Simulation summary

* TiHfScCuO6 in R3, no. 146: GGA-PBE volume 12 Å³ per atom
* Mn9Ag2O19 in C2/m, no. 12: PBE+U largest spin moment on one atom 3.820 μB
* Pb4SSe3 in Imma: GGA-PBEsol formation energy -0.5 eV per atom
* SmS in Fm-3m, no. 225: GGA-PBEsol magnetic moment 2.9 μB per atom
* NbSiC2 in P63mc, no. 186: GGA-PBE (remark: doubtful: it includes the strain energy of another functional's geometry) formation energy 0.1 eV per atom
* Pb2CoWS6 in Fm-3m, at 8 GPa: revTPSS (remark: doubtful) density of states within about 0.2 eV of the Fermi level 0.453 states/eV per atom, spin polarisation near the Fermi level 35.82 %
* Ga5Sb4Bi in I-4m2, no. 119: PET-OMAD-S (machine-learned potential) (remark: without LO-TO splitting) highest zone-center phonon 215 cm⁻¹
* Fe4Ni in Fmmm, -1% biaxial strain in the (001) plane: EAM (force field) energy relative to the unstrained cell 2.672 meV/atom, mean in-plane stress, positive in tension -3.767 GPa
* Ni5IrFeMn in Pmm2, no. 25: GGA-PBEsol density of states within about 0.2 eV of the Fermi level 1.044 states/eV per atom, spin polarisation near the Fermi level 7.01 %, largest spin moment on one atom 2.942 μB
* Mn2FeCo in P4/mmm, +2% uniaxial strain along [001], other dimensions held: SCAN (remark: doubtful: it includes the strain energy of another functional's geometry) energy relative to the unstrained cell -12.57 meV/atom
* Bi2Mg2Yb in P-3m1, no. 164, -2.4% biaxial strain in the (0001) plane: SevenNet-0 (machine-learned potential) (remark: without LO-TO splitting) highest zone-center phonon 195 cm⁻¹
* t-HfO2, +2% biaxial strain in the (001) plane: GW (G0W0 from PBE) calculated band gap 5.7 eV; vs lab value: unstrained HfO2 (phase not stated): band gap = 5.8 eV